First-principles data

r²SCAN+rVV10 gives Sn$_2$Mg$_3$KSb$_3$O$_{15}$ (P$\bar{3}$) a mass per unit volume of 5.48 g cm⁻³, a signed distance to the hull of all other phases (positive above) of 46 meV/atom and a cohesive energy of 4.75 eV per atom.
r²SCAN+U gives Mg8Mo16O31F (Cm) a mass per unit volume of 5.47 g cm⁻³ and a signed distance to the hull of all other phases (positive above) of 41 meV/atom.
DFT-r2SCAN predicts that Ac$_3$TlO$_6$ (R$\bar{3}$) has a mass per unit volume of 8.58 g cm⁻³, a signed distance to the hull of all other phases (positive above) of 61 meV/atom and a cohesive energy of 5.83 eV per atom.
DFT-r2SCAN gives HgZrMgB$_3$ (P$\bar{3}$m1) a mass per unit volume of 7.52 g cm⁻³, a signed distance to the hull of all other phases (positive above) of 50 meV/atom, a cohesive energy of 4.98 eV per atom and a DOS at the Fermi level of 0.18 per eV per atom.
DFT-r2SCAN gives AcTeF (P6$_3$/mmc) a mass per unit volume of 7.77 g cm⁻³, a signed distance to the hull of all other phases (positive above) of -21 meV/atom and a cohesive energy of 5.37 eV per atom.
DFT-r2SCAN predicts that GaZn$_2$Ni$_4$Ge (P4/mmm) has a mass per unit volume of 8.96 g cm⁻³, a signed distance to the hull of all other phases (positive above) of 26 meV/atom, a cohesive energy of 3.81 eV per atom and a DOS at the Fermi level of 0.49 per eV per atom.
DFT (LDA) gives Rh$_6$SrAs$_4$ (P$\bar{6}$m2) a mass per unit volume of 9.98 g cm⁻³ and a DOS at the Fermi level of 0.48 per eV per atom.
DFT-PBEsol predicts that Ce6SiO12 (R-3) has a mass per unit volume of 6.69 g cm⁻³, a signed distance to the hull of all other phases (positive above) of 94 meV/atom and a DOS at the Fermi level of 1.84 per eV per atom.